{"formula": "In-doped Rh Σ5 (310)[001] symmetric tilt grain boundary (fcc)", "case": "one segregated atom for every 0.91 nm² of boundary", "xc": "DFT-PBEsol", "remark": "the same calculation in r2SCAN missed its lab check", "minimum segregation energy over all sites, relative to a substitutional site in bulk Rh (negative if bound) [eV]": -0.77}
{"formula": "Mn segregated to the coincidence interface between Rh(111) and TiN(001)", "case": "solute at the most compressed of the Rh sites, 1.00 nm² of interface per solute, matching 16:11 surface unit cells, rotated 4.3°, TiN at 2.4% and -0.8% strain", "xc": "DFT-r2SCAN", "remark": "not checked against measurements; an idealized interface, with no sites tried inside the TiN", "impurity segregation energy with respect to the substitutional position in bulk Rh (negative = attractive) [eV]": -0.11}